compound	space group	case	functional	calculated gap between filled and empty levels [eV]
CdHg3Te4	#115	substitutional Au impurity at the Hg site (site 2 of 2), on 1 of 12 sublattice sites	hybrid DFT (HSE06)	0.000
MgAlNO	#29	substitutional Cu impurity at the Mg site, on 1 of 8 sublattice sites	DFT-LDA	0.040
BeHg2Te3	#156	substitutional Bi impurity at the Te site (site 4 of 6), on 1 of 24 sublattice sites	HSEsol	0.000
Pd3ZnO6	Cmmm	-	optB88-vdW	0.155